First-principles data

B3LYP-D4/C-PCM predicts that the second intermediate in the aqueous cleavage of the Zr-O bond of Zr(OH)3-OZr(OH)3 (a cluster model of ZrO2) by H2O2 (keeping its O-O bond) (3 further explicit waters, etchant at 1 mol/L, a path on which the metal first binds the new group; at this point: with the bond whole and a new group other than water on the metal) has a length of the Zr–O bond to the leaving group of 1.944 Å.
LAK on r2SCAN geometries gives SiGe (F-43m) with a substitutional carbon concentration of 1.5×10²¹ cm⁻³ (6.25% of the germanium sublattice) (ordered alloy, neutral dopants in a periodic supercell, undoped r2SCAN lattice parameters, without SOC) (remark: the same calculation in HSE06 missed its lab check; other states lie between the host-like edges) a calculated bandgap shift upon doping, measured between the host-like band edges of -0.018 eV.